At the PBEsol level, ZnFr<sub>2</sub>F<sub>4</sub> (I4/mmm) shows a bulk elastic modulus of 29 GPa. According to rev-vdW-DF2, In<sub>2</sub>PdZr (P4/mmm) has a bulk elastic modulus of 109 GPa. According to MS1, NaGeAs (R3m) has an electron effective mass m* of 0.26 m_0. According to PET-OMAD-S+D3(BJ) (machine-learned potential), Mg<sub>3</sub>SeO<sub>2</sub> (Cmc2<sub>1</sub>) has a bulk elastic modulus of 92 GPa.